With LAK on r²SCAN geometries, we obtain for an In atom (bonded to 5 O; 3.43 Å from the defect) at an O vacancy holding two H (charge +2; as one H on metal and a hydroxyl; the missing O was bonded to 2 In and 2 Zn; nearest metals Zn at 1.7 Å, Zn at 1.9 Å, In at 2.9 Å, In at 3.4 Å and Ga at 3.5 Å) in InGaZnO$_4$ quenched into the amorphous state at 270 K ps⁻¹ (remark: such values missed their lab check, which had only other elements; a learned potential made the glass; includes a lasting rearrangement of the glass; the sign means little, as η is near 1) a nuclear quadrupole interaction constant C_Q(¹¹⁵In) of -224 MHz.